Computed values

BaCa2Cl6 [P-31m], (10-11) surface / band alignment in G0W0 (on r2SCAN's bands) / G₀W₀ ionization energy (IE) of the lowest-energy facet: 10.02 eV / G0W0 electron affinity of the most stable surface: 1.27 eV
TlLa2N [Cmcm, no. 63] / r²SCAN / volume per atom: 24.6 A^3/atom